Simulation summary

At the ωB97M-V//PBE0-D3(BJ) level, the gas-phase reaction WO2HCl → WO2 + HCl (remark: not checked against measurements; spin-contaminated) shows an enthalpy of reaction at 298 K of 368.2 kJ/mol, a G(products) − G(reactants) at 298 K and 1 bar of 327 kJ/mol, a G(products) − G(reactants) at 500 K and 1 bar of 299 kJ/mol and a G(products) − G(reactants) at 700 K and 1 bar of 271 kJ/mol. At the r2SCAN-D4//ωB97X-D3(BJ) level, the gas-phase reaction Si(CH3)2(N(CH3)2)2 + Si(NH2)(OSiH3)3 → Si(CH3)2(N(CH3)2)(NHSi(OSiH3)3) + HN(CH3)2 (second reactant: a molecular model of an amino group on oxide; surface modeled: silicon oxynitride) (remark: not checked against measurements) shows a ΔH_rxn at 298 K of -27.4 kJ/mol. According to r2SCAN-D4//ωB97X-D3(BJ), the gas-phase reaction HCl + Si(NH2)(OSiH3)3 → NH3 + SiCl(OSiH3)3 (second reactant: a molecular model of an amino group on oxide; surface modeled: silicon oxynitride) (remark: not checked against measurements) has a ΔH_rxn at 298 K of -31.8 kJ/mol. At the ωB97M-V//PBE0-D3(BJ) level, the gas-phase reaction RuCpEt(CO)2 + NH3 → RuEt(NH2)(CO)2 + CpH (remark: not checked against measurements) shows an enthalpy of reaction at 298 K of 215.5 kJ/mol, a G(products) − G(reactants) at 298 K and 1 bar of 205 kJ/mol, a G(products) − G(reactants) at 500 K and 1 bar of 198 kJ/mol and a G(products) − G(reactants) at 700 K and 1 bar of 190 kJ/mol. At the ωB97M-V//PBE0-D3(BJ) in PySCF level, the gas-phase reaction GaCl2(NEt2) → GaCl2(NHEt) + C2H4 (remark: not checked against measurements) shows an enthalpy of reaction at 298 K of 76.2 kJ/mol. At the CCSD(T)//PBE0-D3(BJ) level, the gas-phase reaction SiMe3(OEt) + H2O → SiMe2(OH)(OEt) + CH4 shows an enthalpy of reaction at 298 K of -114.5 kJ/mol. According to r2SCAN-D4//ωB97X-D3(BJ), the gas-phase protolysis TiF4 + HI → TiF3I + HF (remark: the same calculation in ωB97M-V missed its lab check on transition metals' reaction enthalpies) has a ΔH_rxn at 298 K of 42.2 kJ/mol. According to r2SCAN-D4//ωB97X-D3(BJ), the gas-phase silylation SiF4 + SiH4 → SiH3SiF3 + HF (remark: not checked against measurements) has a ΔH_rxn at 298 K of 157.6 kJ/mol. According to optB88-vdW//PBE0-D3(BJ), the gas-phase reaction AlH2(EtCp) → AlH + cyclo[C(CH2CH3)CHCH2CHCH] (remark: the same calculation in ωB97M-V missed its lab check) has an enthalpy of reaction at 298 K of 188.9 kJ/mol. At the PBE0-D3(BJ) level, the gas-phase reaction Ru(C2H5)Cp(CO)2 → Ru(C2H5)Cp(CO) + CO (remark: the same calculation in ωB97M-V missed its lab check) shows an enthalpy of reaction at 298 K of 159.7 kJ/mol and a ΔrS at 298 K, 1 bar of 150 J/(mol K). At the PW6B95-D3(BJ)//ωB97X-D3(BJ) level, the formation of Ga(N(CH₃)₂)(CH₃)₂ and SiH₃CH₃ from Ga(CH₃)₃ and SiH₃N(CH₃)₂ by gas-phase ligand exchange (remark: not checked against measurements) shows a ΔH_rxn at 298 K of -18.3 kJ/mol. At the CCSD(T)//PBE0-D3(BJ) level, the gas-phase reaction cyclo[CH2CH2CH2CH2CH2CH2CHCH] → cyclo[CH2CH2CH2CHCH2CH2CHCH] + H (remark: not checked against measurements) shows an enthalpy of reaction at 298 K of 384.5 kJ/mol. At the CCSD(T)//PBE0-D3(BJ) level, the gas-phase reaction MoO2Et2 → MoO2HEt + C2H4 (remark: not checked against measurements) shows an enthalpy of reaction at 298 K of 117.9 kJ/mol. At the r2SCAN-D4//PBE0-D3(BJ) level, the gas-phase reaction Zn(OtBu)2 + NH3 → Zn(NH2)(OtBu) + tBuOH (remark: not checked against measurements) shows an enthalpy of reaction at 298 K of 22.4 kJ/mol. According to r2SCAN-D4//ωB97X-D3(BJ), the gas-phase ligand exchange NbF5 + AlCl3 → NbClF4 + AlCl2F (remark: not checked against measurements) has a ΔH_rxn at 298 K of 4.2 kJ/mol. According to ωB97M-V//PBE0-D3(BJ), the gas-phase reaction Rh(C5Me5)(cod) + NH3 → Rh(NH2)(cod) + C5Me5H (cod: 1,5-cyclooctadiene) (remark: not checked against measurements) has an enthalpy of reaction at 298 K of 224.6 kJ/mol, a G(products) − G(reactants) at 298 K and 1 bar of 209 kJ/mol, a G(products) − G(reactants) at 500 K and 1 bar of 197 kJ/mol and a G(products) − G(reactants) at 700 K and 1 bar of 185 kJ/mol. According to r2SCAN-D4//PBE0-D3(BJ), the gas-phase reaction HCOOH → HCO + OH (remark: not checked against measurements) has an enthalpy of reaction at 298 K of 446.6 kJ/mol. According to RPBE//PBE0-D3(BJ), the gas-phase reaction AlFI2 → AlFI + I (remark: not checked against measurements) has an enthalpy of reaction at 298 K of 287.2 kJ/mol. According to r2SCAN-D4//PBE0-D3(BJ), the gas-phase reaction WOF4 + H2 → W(O)HF3 + HF (remark: not checked against measurements) has an enthalpy of reaction at 298 K of 137.7 kJ/mol. At the PBE0-D3(BJ)//ωB97X-D3(BJ) level, SiF₄ + SiH₂ → SiH₂FSiF₃ (insertion, gas phase) shows a ΔH_rxn at 298 K of -203.5 kJ/mol. At the r2SCAN-D4//PBE0-D3(BJ) level, the gas-phase reaction Te(OMe)2 + H2O → Te(OH)(OMe) + MeOH (remark: not checked against measurements) shows an enthalpy of reaction at 298 K of 8.3 kJ/mol. At the CCSD(T)//PBE0-D3(BJ) level, the gas-phase reaction Hf(nPr)(OMe)3 → HfH(OMe)3 + propene (remark: not checked against measurements) shows an enthalpy of reaction at 298 K of 105.0 kJ/mol. At the CCSD(T)//ωB97X-D3(BJ) level, the bimolecular gas-phase exchange Ga(CH₃)₃ + SiCl₄ → Ga(CH₃)₂Cl + SiCl₃CH₃ (remark: not checked against measurements) shows a ΔH_rxn at 298 K of -78.8 kJ/mol. According to CCSD(T)//PBE0-D3(BJ), the gas-phase reaction W(OMe)6 + NH3 → W(NH2)(OMe)5 + MeOH (remark: not checked against measurements) has an enthalpy of reaction at 298 K of 49.9 kJ/mol.